First-principles data

Compound & Symmetry & System & expt. & Method & Remark & ε$_s$ \\
\hline
tetragonal BiOI & - & - & - & PBE+D3(BJ) & - & 44 \\
orthorhombic BaSnO$_3$ & No. 65 & same cell size and shape as PbSnO$_3$ & unstrained BaSnO3 (perovskite, Pm-3m): static permittivity = 20 (ceramic) & PBE & doubtful & 21 \\
CdAl2HfO6 & P-3m1 & +1.5% biaxial strain in the (0001) plane & - & PBE & - & 16 \\
AlGaB2N4 & Amm2 & -2% uniaxial strain along [001] & - & PBEsol & - & 10 \\
BP & F-43m & on the lattice of BAs & unstrained BP (zincblende, F-43m): static permittivity = 11 (300 K) & PBEsol & - & 10 \\
hexagonal InScO$_3$ & No. 194 & same cell size and shape as InGaO$_3$ & - & PBEsol & - & 15 \\
orthorhombic B$_3$P$_2$N & No. 36 & - & - & PBEsol & doubtful & 11 \\
oldhamite (CaS) & - & - & static permittivity = 9.3 & PBE & - & 12 \\
orthorhombic ZrTiO$_4$ & No. 18 & -1% biaxial strain parallel to (010) & unstrained ZrTiO4 (alpha-PbO2 type, Pbcn): static permittivity = 42.4 (ceramic, at 8.3 GHz) & PBE & - & 96 \\
tetragonal YOCl & - & [001]–[100] shear strain: +3.38% & - & LDA & - & 15 \\
Al3AsSb2 & Imm2 & -1% biaxial strain in the (001) plane & - & PBE & doubtful & 13 \\
orthorhombic Al$_4$P$_3$As & No. 38 & -1% biaxial strain parallel to (001) & - & PBE & - & 11 \\
Cs2AgSbCl6 double perovskite & Fm-3m & -1.5% biaxial strain in the (001) plane & - & PBEsol & - & 12 \\
Al3P2As & P3m1 & +1% uniaxial strain along [0001], other dimensions held & - & PBEsol & - & 11 \\
tetragonal HfSi$_4$C$_5$ & No. 82 & - & - & PBEsol & - & 14 \\
wurtzite GaP & P63mc & +2.4% uniaxial strain along [11-20] & unstrained GaP (zincblende, F-43m): static permittivity = 11.1 (298 K) & PBEsol & doubtful & 13 \\
vacancy-ordered double perovskite Cs$_2$TeCl$_6$ & - & pressure: 1 GPa & - & PBEsol & - & 7 \\
tetragonal GeF$_4$ & No. 139 & - & - & PBE+D3(BJ) & - & 17 \\
hexagonal H$_4$NF & No. 186 & [1$\bar{1}$00]–[0001] shear strain: +6.75% & - & PBE & - & 4 \\
ferruccite (NaBF$_4$) & - & [010]–[001] shear strain: +1.2% & - & PBEsol & - & 5 \\
hexagonal Cs$_3$AgO & No. 194 & -1% biaxial strain parallel to (10$\bar{1}$0) & - & PBEsol & - & 11 \\
trigonal MgZnSe$_2$ & No. 156 & +2.4% biaxial strain parallel to (0001) & - & PBE & - & 10 \\
orthorhombic YSc$_2$In$_2$N$_5$ & No. 44 & +1.6% biaxial (001) strain at constant perpendicular cell length & - & PBEsol & - & 73 \\
zinc-blende CdS & No. 216 & pressure: 8 GPa & CdS (P63mc) at ambient pressure: static permittivity = 9.53 (compressional-mode transducer orientation) & PBEsol & doubtful & 9 \\
zinc-blende GeC & No. 216 & uniaxial [111] strain of +3.6%, laterally clamped & - & PBE & - & 12 \\
rhombohedral Al$_2$O$_3$ & No. 160 & - & Al2O3 (corundum, R-3c): static permittivity = 9.8 (substrate ceramic) & PBEsol & - & 13 \\
rock-salt SrTe & No. 225 & +3% biaxial (001) strain at constant perpendicular cell length & - & PBEsol & - & 13 \\
trigonal MgZnO$_2$ & No. 156 & -1% [0001] uniaxial strain & - & PBE & - & 8 \\
Sc3InAl2N6 & Cm & +1.5% biaxial strain in the (001) plane & - & PBEsol & doubtful & 43 \\
gamma-Si3N4 & Fd-3m & at 4.5 GPa & Si3N4 (amorphous) at ambient pressure: static permittivity = 7 (low-frequency) & PBEsol & - & 12 \\
hexagonal ZnS & - & -3% [1$\bar{1}$00] uniaxial strain & unstrained ZnS (ZnS type): static permittivity = 8.3 & PBE & - & 9 \\
AlSb & - & +3% [001] uniaxial strain & unstrained AlSb (cubic, F-43m): static permittivity = 11.21 & PBEsol & doubtful & 14 \\